Computed values

PBEsol gives Ge₃Si₃N₈ (space group P31c) a shear modulus (Hill average) of 110.1 GPa, a Young's modulus (Hill average) of 279.2 GPa, an elastic constant C11 of 345.3 GPa and an elastic constant C12 of 134.7 GPa.

SevenNet-0+D3(BJ) (machine-learned potential) predicts that Ta₅NbO₁₅ (space group P1) has a shear modulus (Hill average) of 52.97 GPa, a Young's modulus (Hill average) of 139.1 GPa, a highest zone-centre vibration of the computed cell of 931.1 cm⁻¹, an energy of mixing from Ta2O5 and Nb2O5 in the Cm structure of 1.749 meV/atom, a Poisson's ratio (Hill average) of 0.314 and a longitudinal speed of sound in a polycrystal of 5.103 km/s.

PET-MAD-S 1.6 (machine-learned potential) predicts that TiTa₃C₃ (space group R3m) has a shear modulus (Hill average) of 136.2 GPa, a Young's modulus (Hill average) of 343.1 GPa, an elastic constant C11 of 448.2 GPa, an elastic constant C12 of 133.6 GPa, an elastic constant C13 of 135.7 GPa and an elastic constant C33 of 433.1 GPa.

PBEsol predicts that Si₇Ge (space group P4̄3m) has a shear modulus (Hill average) of 59.77 GPa, a Young's modulus (Hill average) of 147.0 GPa, an energy of mixing from Ge and Si in the Fd-3m structure of 7.269 meV/atom, a Poisson's ratio (Hill average) of 0.230, a Vickers hardness (empirical estimate) of 9.025 GPa and a longitudinal speed of sound in a polycrystal of 7.896 km/s.

MACE-MPA-0+D3(BJ) (machine-learned potential) gives In₂Al₃Ga₅N₁₀ (space group Pm) a shear modulus (Hill average) of 123.0 GPa, a Young's modulus (Hill average) of 311.8 GPa, a highest zone-centre vibration of the computed cell of 664.0 cm⁻¹, an energy of mixing from InAl4N5 and InGa4N5 in the R-3m structure of 19.93 meV/atom, a Poisson's ratio (Hill average) of 0.268 and a longitudinal speed of sound in a polycrystal of 7.544 km/s.

SevenNet-0 (machine-learned potential) predicts that W₂MoSi₆ (space group C222) has a shear modulus (Hill average) of 41.17 GPa, a Young's modulus (Hill average) of 115.8 GPa, a Poisson's ratio (Hill average) of 0.407, a longitudinal speed of sound in a polycrystal of 5.533 km/s, a transverse speed of sound in a polycrystal of 2.193 km/s and an elastic Debye temperature of 309.7 K.

MACE-MPA-0 (machine-learned potential) predicts that ZrGe₂Si₃N₈ (space group C2/m) has a shear modulus (Hill average) of 135.6 GPa, a Young's modulus (Hill average) of 337.6 GPa, a highest zone-centre vibration of the computed cell of 840.8 cm⁻¹, a Poisson's ratio (Hill average) of 0.245, a longitudinal speed of sound in a polycrystal of 8.862 km/s and a transverse speed of sound in a polycrystal of 5.150 km/s.

PET-MAD-S 1.6 (machine-learned potential) predicts that MoRuN₂ (space group Pnnm) has a shear modulus (Hill average) of 126.1 GPa, a Young's modulus (Hill average) of 330.5 GPa, a Poisson's ratio (Hill average) of 0.310, a longitudinal speed of sound in a polycrystal of 6.957 km/s, a transverse speed of sound in a polycrystal of 3.647 km/s and an elastic Debye temperature of 566.5 K.